Calculated properties

According to r2SCAN, the (0 0 1) facet of BiTa2 (P4/nmm) has a work function of 4.04 eV.

At the r2SCAN level, the (1 1 0) facet of Ga2ZnTa (Cmmm) shows a work function of 4.33 eV.

According to r2SCAN+rVV10, the (3-1-21) facet of SnGe6 (R-3) has a work function of 4.58 eV.

According to r2SCAN, the (1 0 0) facet of A15 SnZr3 has a work function of 3.59 eV.

At the r2SCAN level, the (2 0 1) facet of AlOs4TaTiSc (P4/mmm) shows a work function of 4.10 eV.

According to r2SCAN, the (0001) facet of Th2C (P-3m1) has a work function of 3.39 eV.

According to r2SCAN, the (11-20) facet of Zn15Cu2Zr2 (R-3m) has a work function of 4.28 eV.

At the PBEsol level, the (1 5 0) facet of ZnHf (Cmcm) shows a work function of 4.06 eV.